orthorhombic barium zinc fluoride (BaZnF₄) (Cmc2₁) | r2SCAN shifted to the HSE06 gap | E_onset (direct absorption, α = 1/μm): 8.36 eV | calculated absorption onset energy minus bandgap: 1.22 eV | E_onset (direct absorption, α = 10/μm): 8.81 eV | direct absorption coefficient at 589 nm: 0.00 per μm | ideal solar cell efficiency for a 0.5 μm thick absorber with direct absorption only: 0.0 %
monoclinic Li₄VO₄F (Cc) | r2SCAN shifted to the HSE06 gap | E_onset (direct absorption, α = 1/μm): 5.82 eV | calculated absorption onset energy minus bandgap: 0.08 eV | E_onset (direct absorption, α = 10/μm): 5.85 eV | direct absorption coefficient at 589 nm: 0.00 per μm | ideal solar cell efficiency for a 0.5 μm thick absorber with direct absorption only: 0.0 %
triclinic Tl₂Co(H₂P₂O₇)₂·2H₂O (P1̄) | r2SCAN+U shifted to the HSE06 gap | E_onset (direct absorption, α = 1/μm): 6.02 eV | calculated absorption onset energy minus bandgap: 0.96 eV | E_onset (direct absorption, α = 10/μm): 6.74 eV | direct absorption coefficient at 589 nm: 0.00 per μm | ideal solar cell efficiency for a 0.5 μm thick absorber with direct absorption only: 0.0 %
orthorhombic praseodymium scandium oxide | r2SCAN shifted to the HSE06 gap (remark: 4f levels left out) | E_onset (direct absorption, α = 1/μm): 6.15 eV | calculated absorption onset energy minus bandgap: 0.06 eV | E_onset (direct absorption, α = 10/μm): 6.48 eV | direct absorption coefficient at 589 nm: 0.00 per μm | ideal solar cell efficiency for a 0.5 μm thick absorber with direct absorption only: 0.0 %
trigonal Cs₃IBr₂ (P3̄m1) | r2SCAN shifted to the HSE06 gap + SOC | E_onset (direct absorption, α = 1/μm): 4.86 eV | calculated absorption onset energy minus bandgap: 0.18 eV | E_onset (direct absorption, α = 10/μm): 5.61 eV | direct absorption coefficient at 589 nm: 0.00 per μm | ideal solar cell efficiency for a 0.5 μm thick absorber with direct absorption only: 0.0 %
Cs3TcF7 (P4/mbm) | r2SCAN shifted to the HSE06 gap | E_onset (direct absorption, α = 1/μm): 5.87 eV | calculated absorption onset energy minus bandgap: 1.39 eV | E_onset (direct absorption, α = 10/μm): 7.41 eV | direct absorption coefficient at 589 nm: 0.00 per μm | ideal solar cell efficiency for a 0.5 μm thick absorber with direct absorption only: 0.0 %
monoclinic K₂MgZn₂Se₄ (C2/m) | r2SCAN+rVV10 shifted to the HSE06 gap | E_onset (direct absorption, α = 1/μm): 3.11 eV | calculated absorption onset energy minus bandgap: 0.16 eV | E_onset (direct absorption, α = 10/μm): 4.22 eV | direct absorption coefficient at 589 nm: 0.00 per μm | ideal solar cell efficiency for a 0.5 μm thick absorber with direct absorption only: 3.3 %
C14H15FN4O4 (P-1) | r2SCAN+rVV10 shifted to the HSE06 gap | E_onset (direct absorption, α = 1/μm): 4.17 eV | calculated absorption onset energy minus bandgap: 0.04 eV | E_onset (direct absorption, α = 10/μm): 4.64 eV | direct absorption coefficient at 589 nm: 0.00 per μm | ideal solar cell efficiency for a 0.5 μm thick absorber with direct absorption only: 0.0 %
KYPdCl6 (P312) | r2SCAN+rVV10 shifted to the HSE06 gap | E_onset (direct absorption, α = 1/μm): 2.82 eV | calculated absorption onset energy minus bandgap: 0.07 eV | E_onset (direct absorption, α = 10/μm): 3.61 eV | direct absorption coefficient at 589 nm: 0.00 per μm | ideal solar cell efficiency for a 0.5 μm thick absorber with direct absorption only: 3.1 %
SrAl2Si2O8 (C2/c) | r2SCAN shifted to the HSE06 gap | E_onset (direct absorption, α = 1/μm): 7.36 eV | calculated absorption onset energy minus bandgap: 0.82 eV | E_onset (direct absorption, α = 10/μm): 8.23 eV | direct absorption coefficient at 589 nm: 0.00 per μm | ideal solar cell efficiency for a 0.5 μm thick absorber with direct absorption only: 0.0 %
triclinic C₁₀H₁₀N₄O₈U (P1̄) | r2SCAN+rVV10 shifted to the HSE06 gap | E_onset (direct absorption, α = 1/μm): 4.20 eV | calculated absorption onset energy minus bandgap: 0.15 eV | E_onset (direct absorption, α = 10/μm): 4.97 eV | direct absorption coefficient at 589 nm: 0.00 per μm | ideal solar cell efficiency for a 0.5 μm thick absorber with direct absorption only: 0.0 %
rhombohedral Rb₂Ba(CO₃)₂ (R3̄m) | r2SCAN shifted to the HSE06 gap | E_onset (direct absorption, α = 1/μm): 6.84 eV | calculated absorption onset energy minus bandgap: 1.49 eV | E_onset (direct absorption, α = 10/μm): 7.78 eV | direct absorption coefficient at 589 nm: 0.00 per μm | ideal solar cell efficiency for a 0.5 μm thick absorber with direct absorption only: 0.0 %